First-principles data

orthorhombic PZO, Li interstitial
functional: the study of a defect (r²SCAN, against HSE06's band edges)
ΔH_f of the defect at E_F = E_VBM + E_g/2 in its most favorable growth limit: 0.59 eV
formation energy of the interstitial with the Fermi level at midgap, referenced to the pure element: -1.42 eV